Ge–Si bond oxidation by peracetic acid in water (GeH(SiH3)2–SiH3 cluster model of SiGe), 3 extra explicit waters, c(etchant) = 1 mol/L, oxidation in one step by ωB97M-V/C-PCM//B3LYP-D4 (remark: this method missed its lab check; ωB97M-V's barriers for Ge and SiGe are far above those from measured etch rates) → log10 of the Eyring rate per bond in s⁻¹ (25 °C, 1 mol/L of etchant) -8.5
β-Ga2O3 [C2/m], F on O's site next to Ti on Ga's site, charge +1, spin 1/2, on the O site with 3 Ga at a mean 1.91 Å and the Ga site with 6 O at a mean 2.00 Å, about C1 symmetry, nucleus: Ga with 6 O at 1.93 to 2.09 Å, 3.03 Å from the atom with the most spin by DD-PBE0 on HSE06 geometries → quadrupole coupling eQVzz/h of ⁶⁹Ga 8.40 MHz, net spin on the atom (in its Voronoi cell) 0.007 electrons